Calculated properties

Task: estimate the DFT-r2SCAN result for the interstitial O$_{2}$ molecule in InGaZnO$_{4}$ (amorphous, low density, 4.75 g/cm³) (charge -1, as a superoxide ion, with O bonded to Zn at 2.10 Å, and O bonded to Zn at 1.96 Å) (remark: a learned potential made the glass; in a larger cell the conduction band may take its electrons).
Answer: internuclear separation of the bonded O–O pair 1.324 Å, highest harmonic vibrational frequency of the defect atoms (host fixed) 1192 1/cm and mean q$_{Bader}$ of that O -0.35 e